First-principles data

compound	space group	functional	remark	basal-plane μ_p at 300 K [cm²/Vs]	hole mobility along the c axis at 300 K [cm²/Vs]	average μ_h in the strain plane at 300 K [cm²/Vs]	μ_h,⊥ (⊥ to strained plane, T = 300 K) [cm²/Vs]
GeSiC2	R3m	PBEsol on HSE06 bands+SOC	doubtful	449.1	51.02	449.1	51.02
MgGeN2	R-3m	PBEsol on HSE06 bands+SOC	-	98.42	18.49	98.42	18.49